Calculated properties

Task: estimate the MACE-MPA-0 (machine-learned potential) result for Rb3CsCl4 (space group Im-3m).
Answer: ΔHf -1.99 eV atom⁻¹